Compound; Symmetry; System; Theory; Remark; Result
orthorhombic SeS (selenium monosulfide); P212121; N substitutional on S (NS) (site 2 of 2), 1 in 16; HSE06+D3(BJ); -; substitution energy E_sub 2.74 eV
NiSiO3; C2/c; (001) surface, 7.3 Å film; BEEF-vdW; doubtful: the cells may differ in a second way, such as a distortion that only some of them made, so their differences needn't come from the stated change; computed energy band gap 0.36 eV
orthorhombic InZr5(010) slab; Cmmm; 13.6 Å film; r²SCAN+D3(BJ); -; computed energy band gap 0.00 eV
monoclinic HfSe4TaTe2Zr; Cm; -; r²SCAN+rVV10; -; volume per atom 26.4 Å³/atom
tetragonal PtRh8(110) slab; I4/mmm; 11.4 Å film; r²SCAN; -; workfunction 5.15 eV
tetragonal Co4Ge6Sr(001) slab; I-42m; 4.3 Å film; r²SCAN; -; "mean nearest-neighbour distance 2.439 Å; film thickness (nucleus to nucleus) 3.684 Å; shortest interatomic distance 2.378 Å"
trigonal PPd2; P31m; neutral missing P atom (VP) (site 2 of 2), 27-atom cell; PBEsol; -; density of states N(E) averaged over approximately E_F ± 0.4 eV 0.352 states/eV per atom
orthorhombic Cu2ScSi; Cmcm; -; PBEsol; -; "density of states N(E) averaged over approximately E_F ± 0.2 eV 0.417 states/eV per atom; Voigt–Reuss–Hill shear modulus 63.92 GPa; Hill-averaged Young's modulus 164.9 GPa; ν (Hill average) 0.290; longitudinal wave velocity of the polycrystalline aggregate 6.080 km s⁻¹; polycrystalline transverse sound velocity 3.308 km s⁻¹"